SrAl2As2 in R-3m, rhombohedral, substitutional In impurity at the Al site (InAl), on 1 of 14 sublattice sites
functional: DFT (LDA)
calculated electronic gap between occupied and empty levels: 0.116 eV

ZrWMoS6, neutral Mo-on-S antisite (next to 2 Mo and 1 W) in a sheet, 27-atom cell
functional: HISS
calculated electronic gap between occupied and empty levels: 0.357 eV